Calculated properties

compound; space group; theory; electron mean free path–resistivity product λρ_0 [10⁻¹⁶ Ω m²]; ρλ along the best axis [10⁻¹⁶ Ω m²]; worst-axis ρλ product [10⁻¹⁶ Ω m²]; current spin polarization (I_maj − I_min)/(I_maj + I_min) [%]
MgAl7O; P4/nmm; r2SCAN; 9.0; 6.0; 788.6; 0.00
NaSr2Ge2; P4/mbm; r2SCAN; 33.8; 23.3; 43.7; 0.00